First-principles data

Calculations on SrZrO₃ perovskite (2 Er_Zr + 1 O vacancy per 8 f.u.) (configuration: lowest-energy found, stress: none, space group: Pm, axes: pseudocubic (a ≤ b ≤ c)) with PBEsol on r²SCAN+rVV10 geometries (remark: not checked against measurements) yield an average Born effective charge of Er along the a axis of 2.84 e, an average Born effective charge of Er along the b axis of 4.33 e, an average Born effective charge of Er along the c axis of 4.37 e, an average Born effective charge of O along the a axis of -2.66 e, an average Born effective charge of O along the b axis of -2.71 e and an average Born effective charge of O along the c axis of -2.71 e.